{"formula": "HfTiSb", "sg": "P4/nmm, No. 129", "case": "Bi_Sb defect, 1 out of 8", "xc": "r2SCAN", "substitution energy [eV]": 1.20}
{"formula": "PuZnGa", "sg": "Imma, No. 74", "xc": "r2SCAN", "density of states within about 0.4 eV of the Fermi level [states/eV per atom]": 1.119, "spin polarisation near the Fermi level [%]": 62.76, "largest spin moment on one atom [μB]": 5.165, "energy of mixing from PuZn2 and PuGa2 in the Fd-3m structure [meV/atom]": -27.94}
{"formula": "ZnAlAsSe", "sg": "R3m, No. 160", "case": "(112̄0) surface, thickness t = 6.0 Å", "xc": "PBEsol", "surface energy [J/m2]": 0.65}
{"formula": "CaZn₁₁", "sg": "I4₁/amd, No. 141", "case": "Al_Zn defect (site 3 of 3), 1 out of 22", "xc": "r2SCAN", "lattice constant a [Å]": 10.52, "lattice constant c [Å]": 6.753, "mean distance from the doped site to its 10 nearest neighbours [Å]": 2.697, "change in volume per atom [%]": 0.593}
{"formula": "CdHgSeTe", "sg": "Pmc2₁, No. 26", "case": "(110) surface, thickness t = 7.7 Å", "xc": "LDA", "ionization energy [eV]": 5.47}
{"formula": "Zr2VCN2", "sg": "P3m1", "case": "neutral C vacancy, 24-atom cell", "xc": "OFR2", "spin polarisation near the Fermi level [%]": -7.66, "net spin moment of the cell [μB]": 0.217, "largest spin moment on one atom [μB]": 1.279}
{"formula": "RhPoBr", "case": "V_Po⁰ defect in a sheet, calculated in a cell of 36 atoms", "xc": "HISS", "remark": "doubtful", "electron affinity [eV]": 3.89}
{"formula": "RuCu₄Al₁₀", "sg": "I4/mmm, No. 139", "case": "Ge_Al defect (site 1 of 3), 1 out of 20", "xc": "r2SCAN", "lattice constant a [Å]": 4.048, "lattice constant c [Å]": 29.21, "mean distance from the doped site to its 4 nearest neighbours [Å]": 2.474, "change in volume per atom [%]": -0.056}
{"formula": "Nb2Mo3S7Se3", "sg": "Cm", "case": "sheet, 1 layer", "xc": "HSE06+D3(BJ)", "computed smallest direct gap [eV]": 0.669}
{"formula": "Tl₂GeS₃", "sg": "P1̄, No. 2", "xc": "r2SCAN+rVV10", "lattice constant a [Å]": 6.656, "lattice constant b [Å]": 6.698, "lattice constant c [Å]": 8.388}
{"formula": "Pt₄PdNi₅", "sg": "P4/mmm, No. 123", "case": "(101) surface, thickness t = 10.6 Å", "xc": "r2SCAN", "mean distance to the nearest neighbour [Å]": 2.527, "distance between the film's outermost nuclei [Å]": 10.03, "shortest distance between two atoms [Å]": 2.349}
{"formula": "CuAl₂Se₄", "sg": "I4̄2m, No. 121", "case": "(101) surface, thickness t = 19.1 Å", "xc": "HSE06", "remark": "doubtful: it includes the strain energy of another functional's geometry", "surface energy [J/m2]": 0.59}